compound  symmetry  theory  remark  formation enthalpy [eV/atom]
rhombohedral carbon diselenide (CSe₂)  R3̄c  DFT-LDA  doubtful: it includes the strain energy of another functional's geometry  0.89